First-principles data

## CsLuTe2 [R-3m]
GGA-PBEsol results
electron effective mass m*: 0.39 m_0

## chalcopyrite zinc silicon arsenide [I-42d]
r²SCAN results
remark: doubtful
electron effective mass m*: 0.35 m_0

## LiCuAl2Se4 [I-4]
r²SCAN results
electron effective mass m*: 0.20 m_0

## BaSrIn2Sn2H2 [Pm], 1 + 1 superlattice
GGA-PBEsol results
electron effective mass m*: 0.23 m_0